Computed values

Q: What does r2SCAN meta-GGA give for RbHg3 in P63/mmc?
A: The ΔHf is -0.24 eV per atom.

Q: What does r2SCAN meta-GGA give for TlPaO4 in I41/a?
A: The ΔHf is -2.55 eV per atom.

Q: What does r²SCAN+rVV10 give for Li5Hg2Bi in P4/mmm?
A: The ΔHf is -0.43 eV per atom.

Task: estimate the r²SCAN+rVV10 result for NiMn4S5 in I4/m.
Answer: ΔHf -0.96 eV per atom

Task: estimate the r2SCAN meta-GGA result for TiNbCN in R3m.
Answer: ΔHf -1.23 eV per atom

Q: What does r2SCAN meta-GGA give for CaMg2GaN3 in R3m?
A: The ΔHf is -0.82 eV per atom.

Task: estimate the r2SCAN meta-GGA result for NdRuSi3 in I4mm.
Answer: ΔHf -0.71 eV per atom

Task: estimate the r2SCAN meta-GGA result for K2PdH3 in Immm.
Answer: ΔHf -0.29 eV per atom

Q: What does r2SCAN meta-GGA give for La2B3N3 in Imm2?
A: The ΔHf is -1.12 eV per atom.

Q: What does r2SCAN meta-GGA give for Na3Ti2ReO9 in P21/c (non-spin-polarized)?
A: The ΔHf is -2.51 eV per atom.

Task: estimate the r2SCAN meta-GGA result for DyMg5CuAg3 in P4mm.
Answer: ΔHf -0.16 eV per atom

Task: estimate the r²SCAN+rVV10 result for BaC in C2/m.
Answer: ΔHf -0.08 eV per atom

Task: estimate the r2SCAN meta-GGA result for IrSn2 in Fm-3m.
Answer: ΔHf -0.30 eV per atom

Q: What does r2SCAN meta-GGA give for CaZnAsH in P3m1?
A: The ΔHf is -0.79 eV per atom.

Task: estimate the DFT (PBE) result for MgHg2Se2S in Cmc21.
Answer: ΔHf -0.57 eV per atom

Q: What does r²SCAN+rVV10 give for NaAg2Pr3Br12 in P3?
A: The ΔHf is -1.72 eV per atom.

Task: estimate the r²SCAN+rVV10 result for AlB2-type BaGa2 in P6/mmm.
Answer: ΔHf -0.58 eV per atom

Task: estimate the r2SCAN meta-GGA result for SrPdS2 in Cmcm.
Answer: ΔHf -1.38 eV per atom

Task: estimate the r2SCAN meta-GGA result for Hg2Pt3O8 in R-3m.
Answer: ΔHf -0.57 eV per atom

Q: What does DFT (PBE) give for CePdZnIn in F-43m?
A: The ΔHf is -0.52 eV per atom.

Task: estimate the HSE06 hybrid DFT result for CsNbMoO6 in Ima2.
Answer: ΔHf -2.35 eV per atom

Q: What does r2SCAN meta-GGA give for Cr4AlGeC2 in P-6m2?
A: The ΔHf is -0.07 eV per atom.

Q: What does HSE06+D3 give for KAuTe in P63/mmc?
A: The ΔHf is -0.71 eV per atom.

Task: estimate the r²SCAN+rVV10 result for Pb2SnBr6 in C2/m.
Answer: ΔHf -0.97 eV per atom